Calculated properties

RhAsS (P2$_{1}$3), carriers: electrons by HSE06 with spin-orbit coupling where it matters, over all directions → electron effective mass 1.61 m_e
bismuth gallium selenide (BiGaSe$_{3}$) (P2$_{1}$/m) by AMSET without the carriers' screening of phonons (r2SCAN's bands fitted to HSE06's, with spin-orbit coupling) → mobility of electrons at 600 K by AMSET 14 cm²/(V s), peak power factor with electrons at 600 K by AMSET 4.9 μW/(cm K²), Seebeck coefficient with 10¹⁹ electrons per cm³ at 600 K by AMSET -350 μV/K, peak figure of merit with electrons at 600 K for an assumed lattice 0.26, mobility of electrons at 600 K by AMSET along the second-best axis 12 cm²/(V s), rate at which polar phonons scatter electrons in the pure crystal at 600 K 219.8 per ps
barium indium telluride (BaIn$_{2}$Te$_{4}$) (Cccm) by r2SCAN+rVV10 → lowest optical vibration at Γ 31 cm⁻¹, highest vibration at Γ, with the longitudinal shift 196 cm⁻¹, largest principal static permittivity 13.7
lithium cadmium oxide (Li$_{2}$Cd$_{5}$O$_{5}$) (P3m1) by DFT-r2SCAN → magnetic moment 0.0 μB/atom
magnesium cadmium zinc telluride (MgCdZn$_{2}$Te$_{4}$) (I$\bar{4}$2m) by AMSET (r2SCAN's bands fitted to HSE06's, with spin-orbit coupling) → share of polar phonons in the pure crystal's scattering of electrons at 300 K 97 %, ratio of the best axis's peak power factor with electrons at 300 K by AMSET to the worst axis's at that doping 1.1, peak power factor with electrons at 300 K by AMSET along the best axis 6.6 μW/(cm K²), conductivity with 10¹⁹ electrons per cm³ at 300 K by AMSET 620 S/cm, mobility with 10¹⁹ electrons per cm³ at 300 K by AMSET 387 cm²/(V s)
B20 cobalt monosilicide by G0W0@r2SCAN → lifetime of electrons at 2 eV by G0W0 7.5 fs, inelastic mean free path of electrons at 2 eV by G0W0 2.5 nm, inelastic mean free path of electrons at 5 eV by G0W0 2.1 nm, lifetime of holes at 2 eV by G0W0 3.6 fs, inelastic mean free path of holes at 2 eV by G0W0 0.5 nm
gallium selenide (Ga$_{8}$Se) (I4/mmm) by DFT-PBEsol → magnetic moment 0.0 μB/atom
Nb$_{2}$Sb$_{24}$O$_{41}$ (P222), (1 0 0) slab by DFT-r2SCAN → surface energy 0.3 J/m2
TiSBr (Pmmn), (0 0 1) slab by r2SCAN+rVV10 → work function 5.3 eV
radium scandium fluoride (RaSc$_{2}$F$_{8}$) (C2/m) by DD-RSH-CAM with spin-orbit coupling → calculated band gap 11.6 eV
MgAuSb (F-43m) by DFT-r2SCAN → density 8.40 g/cm³, energy above competing phases -69 meV/atom, cohesive energy 3.03 eV/atom, states at Fermi level 0.13 per eV per atom
hafnium vanadium oxide (HfV$_{2}$O$_{6}$) (C2/m) by a symmetry test for piezoelectricity → largest harvesting figure e31,f²/ε 0.0 GPa, hydrostatic piezoelectric coefficient 0.0 pC/N, largest piezoelectric shear coefficient 0.0 pC/N, largest coupling of a shear thickness vibration 0.0 %
Bi$_{2}$TeS$_{2}$ (R3m) by strained cells' levels (r2SCAN, without spin-orbit coupling) → electrons' deformation potential 4.2 eV
fergusonite lanthanum niobate (C2/c) by DFT-r2SCAN → electronic permittivity by r2SCAN 4.48
Ti$_{5}$C$_{4}$N (R$\bar{3}$m) by DFT-r2SCAN → formation energy -1.2 eV/atom
monoclinic zinc diarsenide by DFT-HSE06 → lattice thermal conductivity in its best direction at 300 K by the Boltzmann equation in HSE06 11.94 W/(m K)
samarium copper antimonide (SmCuSb$_{2}$) (P4/nmm), (1 1 1) slab by DFT-r2SCAN → work function 4.1 eV
hafnium molybdenum carbide (Hf$_{3}$MoC$_{4}$) (R$\bar{3}$m) by G0W0@r2SCAN → lifetime of electrons at 2 eV by G0W0 7.0 fs, inelastic mean free path of electrons at 2 eV by G0W0 3.5 nm, inelastic mean free path of electrons at 5 eV by G0W0 1.53 nm, lifetime of holes at 2 eV by G0W0 11.8 fs, inelastic mean free path of holes at 2 eV by G0W0 6.2 nm
Ba2CdBi2 (Cmc21) by r2SCAN+rVV10 → shear modulus 16 GPa, Young's modulus 41 GPa
dysprosium scandium sulfide (Dy$_{3}$Sc$_{2}$S$_{7}$) (C2/m) by DFT-r2SCAN → density 5.25 g/cm³, energy above competing phases 7 meV/atom, states at Fermi level 0.11 per eV per atom
Cd2GeSiP4 (I-4) by Meep, on r2SCAN with the gap of HSE06 → wire-grid extinction ratio at 193 nm 22.7 dB, wire-grid transmittance at 193 nm 34 %
barium hafnium oxide (Ba$_{4}$Hf$_{3}$O$_{10}$) (I4/mmm) by DFT-r2SCAN → bulk modulus 143 GPa
Cu3TmS3 (R-3, rhombohedral) by r2SCAN, on the structure from HSE06, of the electrons alone, at long wavelengths → refractive index in r2SCAN 2.906, birefringence in r2SCAN 0.139
wurtzite BeO (P63mc) by DFT-r2SCAN → formation energy -3.0 eV/atom [measured: formation enthalpy -609.4 kJ/mol, or -3.158 eV/atom (bromellite, 298.15 K)]